DFT results

[DFT-r2SCAN] BaIrCuGa2 (P4/mmm): NN Ir–Ga separation = 2.37 angstrom, NN Ir–Cu separation = 2.54 angstrom, NN Ba–Cu separation = 3.35 angstrom
[r2SCAN+U] Mn2Fe3Ti(PO4)6 (P1): NN P–O separation = 1.50 angstrom, NN Ti–O separation = 1.86 angstrom, NN Fe–O separation = 1.89 angstrom, NN Mn–O separation = 2.04 angstrom
[r2SCAN+rVV10] BiCuSnTe3 (P2_1/m, monoclinic): NN Cu–Cu separation = 2.49 angstrom, NN Cu–Te separation = 2.58 angstrom, NN Sn–Te separation = 3.02 angstrom, NN Bi–Te separation = 3.03 angstrom
[DFT-r2SCAN] Pd2AgBi (P4/mmm, tetragonal): NN Pd–Ag separation = 2.86 angstrom, NN Pd–Bi separation = 2.92 angstrom
[DFT-r2SCAN] K2EuIrO6 (Fm-3m): NN Ir–O separation = 1.89 angstrom, NN Eu–O separation = 2.27 angstrom, NN K–O separation = 2.95 angstrom
[r2SCAN+U] Pr3Fe5O12 (Ia-3d, cubic): NN Fe–O separation = 1.88 angstrom, NN Pr–O separation = 2.45 angstrom
[DFT-r2SCAN] TiCoNi2 (P4/mmm, tetragonal): NN Ni–Ni separation = 2.49 angstrom, NN Ti–Co separation = 2.49 angstrom
[DFT-r2SCAN] LiGd2OsO6 (P2_1/c, monoclinic): NN Os–O separation = 1.96 angstrom, NN Li–O separation = 2.05 angstrom, NN Gd–O separation = 2.28 angstrom
[DFT-r2SCAN] tetragonal Nd2MoO6 (I4_1/acd, tetragonal): NN Mo–O separation = 1.78 angstrom, NN Nd–O separation = 2.33 angstrom
[DFT-r2SCAN] Au2GaSn8 (C2/m, monoclinic): NN Au–Sn separation = 2.79 angstrom, NN Ga–Sn separation = 2.83 angstrom, NN Sn–Sn separation = 3.07 angstrom
[r2SCAN+rVV10] CaYbAt4 (P2/m): NN Yb–At separation = 3.21 angstrom, NN Ca–At separation = 3.22 angstrom
[r2SCAN+rVV10] BaHTe (R3m, rhombohedral): NN H–H separation = 0.76 angstrom, NN Ba–H separation = 2.83 angstrom, NN H–Te separation = 3.29 angstrom, NN Ba–Te separation = 3.49 angstrom